Ga1 Mg4 Sr2 Zn3 in P4̄m2, tetragonal by DFT-r2SCAN → colour CIELAB (L*) 87, colour CIELAB (a*) 4, colour CIELAB (b*) 11, colour CIELAB (C*) 12
ScAg3Zn2 in P63/mmc by DFT-r2SCAN → colour CIELAB (L*) 80, colour CIELAB (a*) 6, colour CIELAB (b*) 10, colour CIELAB (C*) 11
La2MgNi2 in Cmmm by DFT-r2SCAN → colour CIELAB (L*) 80, colour CIELAB (a*) 0.00, colour CIELAB (b*) 2, colour CIELAB (C*) 2
Pt3CuAs8 in R-3 by DFT-r2SCAN → colour CIELAB (L*) 77, colour CIELAB (a*) 1, colour CIELAB (b*) -2, colour CIELAB (C*) 2
Ir2 Sb2 Sr1 in P2₁/m, monoclinic by DFT-r2SCAN → colour CIELAB (L*) 76, colour CIELAB (a*) 1, colour CIELAB (b*) 9, colour CIELAB (C*) 9
Al7 Ni2 Sr3 in R3̄m, rhombohedral by DFT-r2SCAN → colour CIELAB (L*) 76, colour CIELAB (a*) 1, colour CIELAB (b*) 0.00, colour CIELAB (C*) 1
Ga1 Nb5 P2 in I4/mcm, tetragonal by DFT-r2SCAN → colour CIELAB (L*) 78, colour CIELAB (a*) 0.00, colour CIELAB (b*) 5, colour CIELAB (C*) 5
Ir6GaAl5 in Cmmm by DFT-r2SCAN → colour CIELAB (L*) 72, colour CIELAB (a*) 2, colour CIELAB (b*) 3, colour CIELAB (C*) 4
Al1 Ni1 Rh1 Zn1 in F4̄3m, cubic by DFT-r2SCAN → colour CIELAB (L*) 77, colour CIELAB (a*) 0.00, colour CIELAB (b*) 4, colour CIELAB (C*) 4
Cu1 Ga4 Rh5 in P4/mmm, tetragonal by DFT-r2SCAN → colour CIELAB (L*) 76, colour CIELAB (a*) 2, colour CIELAB (b*) 0.00, colour CIELAB (C*) 2
Ga5 La1 Pt2 in Immm, orthorhombic by DFT-r2SCAN → colour CIELAB (L*) 80, colour CIELAB (a*) 0.00, colour CIELAB (b*) -1, colour CIELAB (C*) 1
Eu1 Gd1 Mg2 in P4/mmm, tetragonal by DFT-r2SCAN → colour CIELAB (L*) 74, colour CIELAB (a*) 0.00, colour CIELAB (b*) 1, colour CIELAB (C*) 1
Ag3 Ba2 Ge4 In1 in P4̄m2, tetragonal by DFT-r2SCAN → colour CIELAB (L*) 74, colour CIELAB (a*) 1, colour CIELAB (b*) -2, colour CIELAB (C*) 2
La2 Ni1 Pt3 Si4 in P4̄m2, tetragonal by DFT-r2SCAN → colour CIELAB (L*) 72, colour CIELAB (a*) 2, colour CIELAB (b*) 3, colour CIELAB (C*) 4
Y2InAlC in P4/mmm by DFT-r2SCAN → colour CIELAB (L*) 79, colour CIELAB (a*) 4, colour CIELAB (b*) 0.00, colour CIELAB (C*) 4
Ba3 Pd4 Zn2 in C2/m, monoclinic by DFT-r2SCAN → colour CIELAB (L*) 73, colour CIELAB (a*) 0.00, colour CIELAB (b*) 2, colour CIELAB (C*) 2
Bi3 Cs2 in Fmmm, orthorhombic by r2SCAN+rVV10 → colour CIELAB (L*) 63, colour CIELAB (a*) 0.00, colour CIELAB (b*) 0.00, colour CIELAB (C*) 0.00
Au1 Ba6 Rh1 in C2/m, monoclinic by r2SCAN+rVV10 → colour CIELAB (L*) 75, colour CIELAB (a*) 4, colour CIELAB (b*) 2, colour CIELAB (C*) 5
HfZr2Ir2In3 in Amm2 by DFT-r2SCAN → colour CIELAB (L*) 80, colour CIELAB (a*) -2, colour CIELAB (b*) 5, colour CIELAB (C*) 5
Ga2 Hf1 in I4₁/amd, tetragonal by DFT-r2SCAN → colour CIELAB (L*) 79, colour CIELAB (a*) -2, colour CIELAB (b*) -2, colour CIELAB (C*) 3
Co1 Cu1 Mg6 O8 in P4/mmm, tetragonal by r2SCAN+U → colour CIELAB (L*) 30, colour CIELAB (a*) 9, colour CIELAB (b*) 3, colour CIELAB (C*) 9
Cu8 Pd1 in I4/mmm, tetragonal by DFT-r2SCAN → colour CIELAB (L*) 84, colour CIELAB (a*) 2, colour CIELAB (b*) 7, colour CIELAB (C*) 7
Al5 Ce1 Ni2 in Immm, orthorhombic by DFT-r2SCAN → colour CIELAB (L*) 78, colour CIELAB (a*) 0.00, colour CIELAB (b*) 1, colour CIELAB (C*) 1
Mg1 Pd3 Zn3 in R3̄m, rhombohedral by DFT-r2SCAN → colour CIELAB (L*) 84, colour CIELAB (a*) 4, colour CIELAB (b*) 13, colour CIELAB (C*) 13